First-principles data

Calculations on InGa2N3 (#156) with GGA-PBEsol yield an electron effective mass of 0.09 m0.